Within DFT-r2SCAN, cubic Tc₂MnSi in Fm3̄m is found to have a maximum local magnetic moment of 2.59 Bohr magnetons, a magnetisation μ0M of 0.00 T, an abs(P(EF)) of 0.00 % and an energy advantage of parallel spin alignment over the best alternative arrangement of -60 meV per magnetic atom. NiGa2Se4 in P-3m1 was studied in DFT-r2SCAN, where its maximum local magnetic moment equals 1.33 Bohr magnetons, its magnetisation μ0M equals 0.00 T and its energy advantage of parallel spin alignment over the best alternative arrangement equals -57 meV per magnetic atom.